Computed values

C₁₁H₁₃BrO₂Se (space group Cc) was studied in r2SCAN + SOC, where its energy separation of the spin-split valence bands equals 0.00 meV and its spin splitting Δ_CB equals 0.00 meV.

Zn₂CoF₆ (space group R3) was studied in r2SCAN+U, where its pressure coefficient of the band gap dE_g/dP equals 17.0 meV/GPa, its theoretical dE_g/d ln V equals -1.15 eV, its theoretical direct-gap volume deformation potential a_V equals -1.15 eV, its volume scaling exponent of the magnetic moment equals -0.01 and its hydrostatic bulk modulus equals 67.9 GPa.